Simulation summary

At the r2SCAN+rVV10 level, Ni3Ir [Pm-3m] shows a V/N of 11.3 Å^3/atom.